DFT results

PET-OMat-S (machine-learned potential) predicts that Al1 Ga6 Sb7 in R3m ([0001] axis strained by +2.4%, remaining dimensions unchanged) has an energy relative to the unstrained cell of 4.766 meV/atom and a uniaxial stress, positive in tension of 2.060 GPa.

PET-MAD-S 1.6 (machine-learned potential) predicts that divanadium hydride in I41/amd (+2% (100) biaxial strain) has an energy relative to the unstrained cell of 7.536 meV/atom and a mean in-plane stress, positive in tension of 6.139 GPa.

PET-OMat-S (machine-learned potential) gives ordered Sc0.5In0.25Al0.25N in Pmmm (+1.5% (001) biaxial strain, out-of-plane dimension fixed) an energy relative to the unstrained cell of 7.041 meV/atom and a mean in-plane stress, positive in tension of 6.508 GPa.

rev-vdW-DF2 predicts that C1 Pb1 Si1 Sn1 in Pmm2 ([010] axis strained by +2%, remaining dimensions unchanged) (remark: doubtful) has an energy relative to the unstrained cell of 2.303 meV/atom.

MEAM (force field) gives MnFeCoNi in Pmm2 (+1.6% biaxial strain in the (001) plane) an energy relative to the unstrained cell of 5.179 meV/atom and a mean in-plane stress, positive in tension of 4.457 GPa.

GGA-PBEsol gives beta-germanium(IV) nitride (+0.5% (0001) biaxial strain) an energy relative to the unstrained cell of 0.819 meV/atom and a mean in-plane stress, positive in tension of 2.018 GPa.

MACE-MPA-0 (machine-learned potential) gives zinc-blende AlP in F-43m (+0.5% biaxial strain in the (110) plane) an energy relative to the unstrained cell of 0.597 meV/atom and a mean in-plane stress, positive in tension of 0.923 GPa.

GGA-PBEsol gives Nb2 O10 Ta1 V1 in Amm2 (+2% (100) biaxial strain) an energy relative to the unstrained cell of 7.850 meV/atom and a mean in-plane stress, positive in tension of 4.035 GPa.

GGA-PBEsol gives ordered Hg0.5Cd0.5S0.5Te0.5 in R3m (+0.75% (10-10) biaxial strain) an energy relative to the unstrained cell of 0.506 meV/atom and a mean in-plane stress, positive in tension of 0.470 GPa.

PET-OMAD-S (machine-learned potential) gives ZrTiO4 in Cm (-1.6% uniaxial strain along [010]) an energy relative to the unstrained cell of 1.890 meV/atom and a uniaxial stress, positive in tension of -2.788 GPa.

MACE-MPA-0 (machine-learned potential) predicts that Be1 S2 Zn1 in R3m (+3% (0001) biaxial strain, out-of-plane dimension fixed) has an energy relative to the unstrained cell of 17.03 meV/atom and a mean in-plane stress, positive in tension of 4.970 GPa.

GGA-PBE predicts that ordered Al0.75In0.25As in P-43m (-1% axial strain in the [110] direction) has an energy relative to the unstrained cell of 0.754 meV/atom and a uniaxial stress, positive in tension of -0.961 GPa.

r²SCAN gives AgCuSe in Cmcm (+3.6% shear strain between [001] and [100]) an energy relative to the unstrained cell of 0.825 meV/atom and a shear stress of 0.368 GPa.

r²SCAN+D3(BJ) predicts that Hf2 S6 Zr1 in P-3m1 (+1.5% axial strain in the [1-100] direction) has an energy relative to the unstrained cell of 2.198 meV/atom and a uniaxial stress, positive in tension of 2.083 GPa.

AM05 gives TiSnS4 in Imma (+3.6% shear strain between [010] and [001]) an energy relative to the unstrained cell of 2.748 meV/atom and a shear stress of 1.124 GPa.

MACE-MPA-0+D3(BJ) (machine-learned potential) predicts that caesium silver indium chloride double perovskite ([111] axis strained by +2%, remaining dimensions unchanged) has an energy relative to the unstrained cell of 1.475 meV/atom and a uniaxial stress, positive in tension of 0.795 GPa.

GGA-PBEsol predicts that gallium(III) nitride (+3% (11-20) biaxial strain, out-of-plane dimension fixed) has an energy relative to the unstrained cell of 27.34 meV/atom and a mean in-plane stress, positive in tension of 11.84 GPa.

PET-OMat-S (machine-learned potential) gives Mg1 Ru1 Sn4 in I4/mcm (+2.4% (001) biaxial strain) an energy relative to the unstrained cell of 11.72 meV/atom and a mean in-plane stress, positive in tension of 3.390 GPa.

GGA-PBEsol gives C1 N2 Nb1 Ti2 in P-3m1 (-1.5% (0001) biaxial strain) an energy relative to the unstrained cell of 7.539 meV/atom and a mean in-plane stress, positive in tension of -8.043 GPa.

PET-OMat-S (machine-learned potential) gives Co1 Pd1 Te4 in P2/m (-1.6% (001) biaxial strain) an energy relative to the unstrained cell of 2.897 meV/atom and a mean in-plane stress, positive in tension of -1.223 GPa.

EAM (force field) predicts that W2Mo3 in C2/m (-1.5% uniaxial strain along [100]) has an energy relative to the unstrained cell of 4.184 meV/atom and a uniaxial stress, positive in tension of -5.626 GPa.

MACE-MPA-0 (machine-learned potential) predicts that GeSi2N4 in Imma (+3.38% shear strain between [010] and [001]) has an energy relative to the unstrained cell of 10.12 meV/atom and a shear stress of 10.60 GPa.

PET-OMat-S (machine-learned potential) gives tetramanganese nitride in Pm-3m (+2.4% (111) biaxial strain, out-of-plane dimension fixed) an energy relative to the unstrained cell of 13.06 meV/atom and a mean in-plane stress, positive in tension of 6.879 GPa.

GGA-PBE gives CuAu-ordered Ga2SbAs in P-4m2 (+1.12% shear strain between [110] and [001]) an energy relative to the unstrained cell of 0.408 meV/atom and a shear stress of 0.445 GPa.

GGA-PBE gives PdNiIn3 in P3m1 (+1.5% uniaxial strain along [0001]) (remark: doubtful) an energy relative to the unstrained cell of 1.800 meV/atom.

GGA-PBE gives Cd2 S2 Se1 Zn1 in Imm2 (-2.4% (010) biaxial strain, out-of-plane dimension fixed) an energy relative to the unstrained cell of 12.99 meV/atom and a mean in-plane stress, positive in tension of -3.322 GPa.

r²SCAN predicts that ordered CdSe0.25Te0.75 in Pmm2 (-3% (100) biaxial strain) (remark: doubtful) has an energy relative to the unstrained cell of 13.55 meV/atom.

rigid-ion Morse (force field) predicts that Mg5 O7 Zn2 in C2/m (+3% (100) biaxial strain, out-of-plane dimension fixed) has an energy relative to the unstrained cell of 20.02 meV/atom and a mean in-plane stress, positive in tension of 10.55 GPa.

MACE-MPA-0 (machine-learned potential) predicts that corundum-type gallia (+1.2% axial strain in the [0001] direction) has an energy relative to the unstrained cell of 1.110 meV/atom and a uniaxial stress, positive in tension of 2.981 GPa.

GGA-PBE gives SnSi7C8 in P3m1 (+3% uniaxial strain along [11-20]) an energy relative to the unstrained cell of 11.94 meV/atom and a uniaxial stress, positive in tension of 11.21 GPa.

PET-MAD-S 1.6 (machine-learned potential) predicts that Ba2 O9 Sr1 Ti3 in Pm (+1.6% (001) biaxial strain) has an energy relative to the unstrained cell of 3.886 meV/atom and a mean in-plane stress, positive in tension of 2.934 GPa.

SevenNet-l3i5 (machine-learned potential) gives Ag1 Mg14 Sb1 in P-6m2 (+1% axial strain in the [0001] direction) an energy relative to the unstrained cell of 0.138 meV/atom and a uniaxial stress, positive in tension of 0.220 GPa.